DFT results

Q: What does r²SCAN+rVV10 give for a surface Zn atom (bonded to 2 O, and to C of the adsorbate; 1.4 Å below the adsorbate-free surface's top heavy atom) beside the adsorbed product of the step AlMe2* → AlMe* + Me* (earlier: AlMe3 monomer dissociates at its bond to Me) on bare amorphous InGaZnO4 (coverage 0.86 per nm²) (remark: one small patch, and a learned potential made the glass; the product may have lower forms)?
A: The shortest bond length Zn-O is 1.87 Å, the longest bond length Zn-O is 1.94 Å and the bond length Zn-C (to the adsorbate) is 2.04 Å.

Q: What does r²SCAN+rVV10 give for a surface Zn atom (bonded to 3 O, and to O of the adsorbate; 1.3 Å below the adsorbate-free surface's top heavy atom) beside intact adsorbed EtOH on hydroxylated (0001) slab of wurtzite ZnO (bridging OH: 5.6 nm⁻²) (surface concentration Γ = 0.92 nm⁻²) (remark: the slab has an unscreened polarization field; at best metastable, as a reacted form is lower; a bond of the surface opens)?
A: The shortest bond length Zn-O is 1.95 Å, the longest bond length Zn-O is 1.99 Å and the bond length Zn-O (to the adsorbate) is 2.05 Å.